Computed values

YIr3Zn2 (space group P6/mmm)
functional: DFT-r2SCAN
plasma frequency: 4.47 eV
rms Fermi velocity: 4.03 ×10⁵ m/s
resistivity times mean free path: 11.2 ×10⁻¹⁶ Ω m²
lowest plasma frequency: 3.63 eV
highest plasma frequency: 5.80 eV
resistivity times mean free path along best axis: 7.57 ×10⁻¹⁶ Ω m²

intermetallic La₂NiPd (space group Amm2, No. 38)
functional: DFT-r2SCAN
nearest neighbours (Ni–Pd): 2.89 Å
nearest neighbours (La–Ni): 3.05 Å
nearest neighbours (La–Pd): 3.05 Å

BaCdSbI (space group R3̄m, No. 166)
functional: r2SCAN+rVV10
hole mass (in the ab plane): 0.54 m_e
hole mass (along c): 44 m_e

intermetallic MgAg₇Zn₅ (space group Imm2, No. 44)
functional: DFT-r2SCAN
states at the Fermi level: 0.29 per eV per atom

intermetallic Sc₃Fe₈Zn (space group R3m, No. 160)
functional: r2SCAN with spin–orbit coupling
magnetic anisotropy constant: -0.050 MJ/m³
magnetic anisotropy energy: -0.0067 meV per magnetic atom
spin magnetisation: 1.09 T

K₂CdSbH (space group P2₁/m, No. 11)
functional: r2SCAN+rVV10
calculated band gap: 1.21 eV

thallium cadmium iodide Tl₄CdI₆ (space group P4/mnc, No. 128)
functional: r2SCAN+rVV10
field gradient Vzz (Tl): -3.53 ×10²¹ V/m²
field gradient's asymmetry (Tl): 0.60
field gradient Vzz (Cd): -9.67 ×10²¹ V/m²
field gradient's asymmetry (Cd): 0.00

intermetallic Ru₂RhPt₆ (space group C2/m, No. 12)
functional: DFT-r2SCAN
unscreened plasma energy of free electrons: 6.04 eV
least unscreened plasma energy over polarisations: 5.57 eV
plasmonic quality −ε1/ε2 at 633 nm: 1.1
sunlight absorbed by an opaque piece: 19 %
daylight through a 10 nm film: 13 %
width of hyperbolic range: 0.00 eV

intermetallic VMo₃ (space group Fm3̄m, No. 225)
functional: DFT-r2SCAN
volume: 15.0 Å³ per atom

intermetallic ScRh₄ZnGa₂ (space group P4/mmm, No. 123)
functional: DFT-r2SCAN
remark: metallic, and in good metals electrons carry most of the heat
bulk over shear modulus: 2.14
longitudinal sound speed: 5.66 km/s
transverse sound speed: 3.04 km/s
mean sound speed: 3.39 km/s
Debye temperature: 419 K
minimum lattice thermal conductivity: 1.1 W/(m K)

bismuth nickel scandium oxide BiNi₂ScO₆ (space group R3, No. 146)
functional: DFT-HSE06
calculated band gap: 2.41 eV

intermetallic Ca₆PtAu (space group Amm2, No. 38)
functional: DFT-r2SCAN
states at the Fermi level per eV per atom of its element (Ca 3d): 0.52
states at the Fermi level per eV per atom of its element (Pt 5d): 0.081
states at the Fermi level per eV per atom of its element (Au 5d): 0.036

Ca2PdZn6 (space group P-3m1)
functional: DFT-r2SCAN
nearest neighbours (Zn–Zn): 2.59 Å
nearest neighbours (Pd–Zn): 2.63 Å
nearest neighbours (Ca–Zn): 3.05 Å

BiHfSbO₆ (space group P3̄1c, No. 163)
functional: DFT-r2SCAN
electron density of states mass: 0.49 m_e
effective density of conduction states at 300 K: 8.6e+18 per cm³
distance to the next conduction band: 0.83 eV
hole mass: 0.63 m_e
hole density of states mass: 0.61 m_e
effective density of valence states at 300 K: 1.2e+19 per cm³

CeCoGa (space group C2/m)
functional: DFT-r2SCAN
states at the Fermi level: 0.64 per eV per atom

intermetallic BaCu₄Sn₂ (space group I4/mcm, No. 140)
functional: DFT-r2SCAN
elastic constant (C11): 138 GPa
elastic constant (C12): 39.5 GPa
elastic constant (C13): 43.8 GPa
elastic constant (C33): 175 GPa
elastic constant (C44): 33.2 GPa
elastic constant (C66): 19.2 GPa

palladium zinc silicide Pd₂ZnSi₂ (space group C2/m, No. 12)
functional: DFT-r2SCAN
quadrupole coupling size (Zn): 29.6 MHz
highest NQR line (Zn): 8.72 MHz
field gradient Vzz (Si): 2.29 ×10²¹ V/m²
field gradient's asymmetry (Si): 0.52

intermetallic Y₂ZnBi₄ (space group P4̄m2, No. 115)
functional: r2SCAN+rVV10
elastic constant (C11): 106 GPa
elastic constant (C12): 51.9 GPa
elastic constant (C13): 42.5 GPa
elastic constant (C33): 73.0 GPa
elastic constant (C44): 29.8 GPa
elastic constant (C66): 46.9 GPa

bismuth zinc oxide Bi₂ZnO₆ (space group P4₂/mnm, No. 136)
functional: GW (G0W0@HSE06)
calculated band gap: 0.89 eV
measured: optical gap 1.7 eV (diffuse reflectance)

SrAg2Ga2 (space group P4/nmm)
functional: DFT-r2SCAN
mean Bader basin volume (Sr): 19.7 Å³
mean Bader basin volume (Ag): 24.2 Å³
mean Bader basin volume (Ga): 20.6 Å³

magnesium iridium fluoride MgIrF₆ (space group P312, No. 149)
functional: DFT-r2SCAN
bulk modulus: 71 GPa

Sr(HF₂)₂ (space group Fddd, No. 70)
functional: DFT-r2SCAN
volume: 12.3 Å³ per atom

BaSr2Sn3O9 (space group C2)
functional: DFT-r2SCAN
energy above hull: 11 meV/atom
cohesive energy: 5.20 eV/atom
density: 6.63 g/cm³
formation energy with spin-orbit coupling: -2.459 eV/atom

gallium niobium telluride GaNb₂Te₄ (space group P2₁/c, No. 14)
functional: r2SCAN+rVV10
nearest neighbours (Ga–Te): 2.76 Å
nearest neighbours (Nb–Te): 2.81 Å